Computed values

Within DD-PBE0 on HSE06 geometries, As_{Ga}-Ga_{As} in zinc-blende gallium arsenide [No. 216] (charge +1, spin 1/2, about Cs symmetry, nucleus: As with 4 Ga at 2.44 to 2.48 Å, 3.98 Å from the atom with the most spin, mean of 2 alike) (remark: probably depends on the cell's size; sensitive to the k-mesh; the isotropic part lacks core polarization) is found to have an isotropic ⁷⁵As hyperfine coupling a of 35.7 MHz and an axial ⁷⁵As hyperfine coupling b (A∥ = a + 2b) of 25.4 MHz.